{"compound": "TeF4", "space_group": "P212121", "system": "(100) surface, ending in F over F and TeF, from the bulk band edges", "method": "DFT-HSE06", "CBM depth below vacuum [eV]": 2.9}
{"compound": "gallium aluminum nitride GaAl3N4", "space_group": "Pmn21, #31", "system": "(100) slab, Al2N2-terminated, with GaAlN2 beneath, from the bulk band edges", "method": "DFT-r2SCAN", "CBM depth below vacuum [eV]": 2.0}
{"compound": "(103)-oriented CoCu2Sr2O2S2 surface", "space_group": "I4/mmm, #139", "system": "Sr-terminated, with Cu beneath, from the bulk band edges", "method": "DFT-r2SCAN", "CBM depth below vacuum [eV]": 1.6}
{"compound": "pinchite (Hg5O4Cl2)", "system": "(010) slab, terminated by half a layer of Hg, with Cl beneath, from the bulk band edges", "method": "DFT-HSE06", "CBM depth below vacuum [eV]": 5.7}
{"compound": "(001)-oriented orthorhombic TiY2O5 surface", "system": "O-terminated, with Y beneath, from the bulk band edges", "method": "DFT-HSE06", "CBM depth below vacuum [eV]": 1.6}
{"compound": "scandium chloride Sc7Cl12", "space_group": "R3, #146", "system": "(10-10) slab, Cl-terminated, with Cl, Cl, Sc (out of ScCl), Cl, Sc, Cl, ScCl and Sc beneath, from the bulk band edges", "method": "DFT-HSE06", "CBM depth below vacuum [eV]": 3.2}
{"compound": "AgBiFe2O6(O2)", "space_group": "P1", "system": "(-112) surface, ending in Bi over O, from the bulk band edges", "method": "DFT-r2SCAN", "CBM depth below vacuum [eV]": 4.8}
{"compound": "(100)-oriented AgTaO7Se2 surface", "space_group": "Cmcm, #63", "system": "Se-terminated, with O beneath, from the bulk band edges", "method": "r2SCAN+rVV10", "CBM depth below vacuum [eV]": 2.5}
{"compound": "BaAgScTe3", "space_group": "P21/m", "system": "(100) surface, ending in Ag over Te, from the bulk band edges", "method": "DFT-HSE06", "CBM depth below vacuum [eV]": 3.7}
{"compound": "Na2S2O6·2H2O", "space_group": "Pnma", "system": "(010) surface, ending in H over H (out of NaH), O, Na (out of NaH) and 2 O, from the bulk band edges", "method": "DFT-HSE06", "CBM depth below vacuum [eV]": -1.0}
{"compound": "Sn2O3", "space_group": "R-3", "system": "(0001) surface, ending in Sn over 3 O, from the bulk band edges", "method": "r2SCAN+rVV10", "CBM depth below vacuum [eV]": 2.6}
{"compound": "Ba2RuO2Se2", "space_group": "C2/m", "system": "(111) surface, ending in O over Se, from the bulk band edges", "method": "DFT-r2SCAN", "CBM depth below vacuum [eV]": 3.0}